Within rVV10, HgSbO2 (R-3m) (remark: doubtful: it includes the strain energy of another functional's geometry) is found to have a formation energy of -0.79 eV/atom.

NiPtSi (F-43m) was studied in WC (remark: doubtful: it includes the strain energy of another functional's geometry), where its formation energy equals -0.20 eV/atom.

Within DFT (PBEsol), Ga3PAsSb (Imm2) is found to have a formation energy of -0.23 eV/atom.

Within DFT (PBEsol), PSbSnZn (Pmm2) is found to have a formation energy of 0.02 eV/atom.

AgAu2Sb2 (I4/mmm) was studied in PET-MAD-S 1.6 (machine-learned potential), where its formation energy equals 0.24 eV/atom.

NiAs-type NiTe (P63/mmc) was studied in revTPSS (remark: doubtful: it includes the strain energy of another functional's geometry), where its formation energy equals -0.17 eV/atom. When it is measured, the formation enthalpy is -37.6 kJ/mol (NiAs type, 298 K).

Within r2SCAN meta-GGA, C5Ge2Si5 (Cm) (remark: doubtful: it includes the strain energy of another functional's geometry) is found to have a formation energy of 0.58 eV/atom.

Within DFT (PBE), CuAsO (Pnma) (remark: doubtful: it includes the strain energy of another functional's geometry) is found to have a formation energy of -0.33 eV/atom.

6H-SiC (P63mc) (started as P63mc) was studied in r2SCAN meta-GGA, where its formation energy equals -0.36 eV/atom. In the lab, SiC (P63mc) shows a formation enthalpy of -65.2 kJ/mol (6H, 298 K).

Within PET-OMat-S (machine-learned potential), Ge3Hf3N8 (R3) is found to have a formation energy of -0.72 eV/atom.

CuHf2Si4Zn (P-4m2) was studied in rSCAN (remark: doubtful: it includes the strain energy of another functional's geometry), where its formation energy equals -0.45 eV/atom.

Within r2SCAN meta-GGA, C49 Si2Zr is found to have a formation energy of -0.66 eV/atom. Experiment gives Si2Zr (Cmcm) a formation enthalpy of -151.1 kJ/mol (orthorhombic).

Within DFT (PBEsol), NiRu2 (P4/nmm) is found to have a formation energy of 0.12 eV/atom.

AsGa4InSb4 (R3m) was studied in rVV10 (remark: doubtful: it includes the strain energy of another functional's geometry), where its formation energy equals -0.13 eV/atom.

A two-dimensional crystal of IrTaTe4 was studied in r2SCAN meta-GGA (remark: doubtful: it includes the strain energy of another functional's geometry), where its formation energy equals -0.41 eV/atom.

Within DFT-LDA, AlGaN2 (R-3m) is found to have a formation energy of -0.98 eV/atom.

Within SCAN, N4Ti2WZr (P2/m) (remark: doubtful: it includes the strain energy of another functional's geometry) is found to have a formation energy of -1.43 eV/atom.

Within DFT (PBE), CoPtGe3 (Pnma) is found to have a formation energy of -0.22 eV/atom.

Within SevenNet-l3i5 (machine-learned potential), GaLiSTe (P3m1) is found to have a formation energy of -0.61 eV/atom.

Mg4S9Ta2 (P-3c1) was studied in MACE-MPA-0 (machine-learned potential), where its formation energy equals -1.11 eV/atom.

CdCl6HgK2 (P4/mmm) was studied in WC (remark: doubtful: it includes the strain energy of another functional's geometry), where its formation energy equals -1.29 eV/atom.

N6Sc5Y (P-3m1) was studied in PET-OMAD-S (machine-learned potential), where its formation energy equals -2.04 eV/atom.

Ge4SSe3 (Cm) was studied in DFT (PBE) (remark: doubtful: it includes the strain energy of another functional's geometry), where its formation energy equals -0.24 eV/atom.

Within MACE-MPA-0 (machine-learned potential), InAl5N6 (P3m1) is found to have a formation energy of -1.16 eV/atom.